{"formula": "amorphous HfO2 with 6.7 OH/nm²", "case": "reaction O-H* + AlMe3 → O-AlMe2* + CH4 (AlMe3 = trimethylaluminium), simulation cell cross-section 1.19 nm²", "xc": "r2SCAN+rVV10", "remark": "this method missed its lab check on barriers; one patch of a glass that a learned potential made", "activation barrier (from the adsorbed state) [eV]": 0.34, "transition-state energy (relative to the separated reactants) [eV]": -1.37}
{"formula": "H-covered Si(001)-2×1", "case": "reaction SiCl2(g) + H* → SiHCl2* (insertion in a surface bond) at a surface Si atom, 2.36 nm² cell", "xc": "HSE06-D3(BJ)//r2SCAN+rVV10", "remark": "not checked against measurements", "activation barrier (from the adsorbed state) [eV]": 0.74, "transition-state energy (relative to the separated reactants) [eV]": -0.20, "reverse barrier [eV]": 1.98, "overall barrier (largest rise from any state to a later one) [eV]": 0.74}
{"formula": "α-cristobalite SiO2(101) with 4.9 single silanols per nm²", "case": "etch step (*O)2(*S)SiF + HCl(g) → (*O)2SiClF + *SH (HCl breaking the Si-S back bond; S in place of one of the site's O neighbours), 1.63 nm² cell", "xc": "rev-vdW-DF2//r2SCAN+rVV10", "remark": "r2SCAN+rVV10 missed its lab check on barriers", "activation barrier (from the adsorbed state) [eV]": 1.20, "transition-state energy (relative to the separated reactants) [eV]": 0.91, "reverse barrier [eV]": 0.18, "overall barrier (largest rise from any state to a later one) [eV]": 1.20}
{"formula": "amorphous Si3N4 with 4.3 NH2 and 4.3 NH per 100 Å² of surface", "case": "reaction N-H* + CoCp(CO)2 → N-Co(CO)2* + CpH (CoCp(CO)2 = dicarbonyl(cyclopentadienyl)cobalt), simulation cell cross-section 1.16 nm²", "xc": "ωB97M-V//r2SCAN+rVV10", "remark": "r2SCAN+rVV10 missed its lab check on barriers; its edge-sharing tetrahedra may be unusually reactive; one patch of a glass that a learned potential made; the slab has a lower form", "activation barrier (from the adsorbed state) [eV]": 2.03, "transition-state energy (relative to the separated reactants) [eV]": 1.26}